First-principles data

We ran PET-OMat-S (machine-learned potential) on neutral interstitial N (N_i) in MoFeCo2P2 [P-62m, no. 189] (pure-element reservoirs, 36-atom supercell) and found that its formation energy E_f is 2.3 eV.
When NiZnAl2 [P21/m] is calculated with DFT-PBE, the E_f is -0.2 eV per atom.
When Ta2VC3 [Immm] is calculated with optB88-vdW, the D(E) averaged from about 0.2 eV below to about 0.2 eV above E_F is 0.436 states/eV per atom.
We ran DFT-PBE on the (11-20) face of In2GaAs3 [P3m1, no. 156] (8.4-Å-thick slab) and found that its electron affinity is 3.9 eV.
When a neutral monovacancy (V_W) in body-centered cubic tungsten (pure-element reservoirs, 32-atom supercell) is calculated with PET-MAD-S 1.6 (machine-learned potential), the formation energy E_f is 3.2 eV. In experiments on W (bcc, Im-3m), the vacancy formation energy is 3.95 eV.
We ran PET-OMat-S (machine-learned potential) on Sn4S5TeSe2 [Cm, no. 8] and found that its K_0 is 35 GPa.
We ran MACE-MPA-0 (machine-learned potential) on the (11-20) face of Nb2CN [R-3m, no. 166] (6.3-Å-thick slab) and found that its specific surface energy is 2.2 J m⁻².
When a (111) film of calcium fluoride (≈13 Å thick, F → H substitution at the outermost F sites) is calculated with DFT (r2SCAN), the ionization potential is 6.3 eV.